Computed values

Calculations on TbBa5Te3 (P6_3/mmc) with r²SCAN yield a mean atomic volume of 51.4 Å^3/atom.

Calculations on CoFe2Tc (Cmcm) with PBEsol yield a mean atomic volume of 10.8 Å^3/atom.

Calculations on a (10-10)-oriented Sc2FeMnO6 surface (P31m) with r²SCAN yield an ionization energy of 4.67 eV.

With diffusion Monte Carlo on cohesion (with LDA's fixed nodes, against r2SCAN), we obtain for BeCN2 (I-4m2) a diffusion Monte Carlo correction to the cohesive energy of -0.13 eV atom⁻¹.

With r²SCAN, we obtain for Y3Gd2CaKO5Cl6 (Cm) a theoretical density of 3.80 g/cm^3 and a crystal binding energy relative to isolated atoms of 5.60 eV atom⁻¹.

With r²SCAN, we obtain for a (10-10)-oriented Mn2GeC surface (P6_3/mmc) an electron work function of 4.27 eV.

Calculations on ZnSiN2 (P41212) with r²SCAN yield a mean atomic volume of 10.6 Å^3/atom.

With r²SCAN, we obtain for PdCu2GeO5 (P2/m) a mean atomic volume of 10.6 Å^3/atom.